r2SCAN+U+rVV10 gives AgPb2MnCl8 in P2/m a density of states at the Fermi energy of 0.35 per eV per atom.

r²SCAN predicts that NbGaGe in Cmcm has a reflectivity at 450 nm of 48 %, a reflectivity at 550 nm of 50 %, a reflectivity at 633 nm of 50 % and a reflectivity at 650 nm of 49 %.

r²SCAN gives the potassium indium fluoride K3InF7 in Cm a DOS effective mass m_d* of the conduction band of 4.1 m₀, a N_c at room temperature of 2e+20 cm⁻³, a ΔE from CBM to opposite-spin CBM of 4.67 eV, a density of states effective mass of holes of 21 m₀, an effective density of states in the valence band at room temperature of 2.4e+21 cm⁻³ and a spacing between the uppermost valence band and the next one of like spin of 0.04 eV.

r2SCAN+rVV10 predicts that the lanthanum bismuth sulfide LaBiS3 in P21/m has an electron band mass of 0.65 m₀.